Calculated properties

r²SCAN run on Ca3MgZn (#63) finished: imaginary dielectric function ε2 (interband only) at 3 eV = 6.1, imaginary dielectric function ε2 (interband only) at 5 eV = 2.0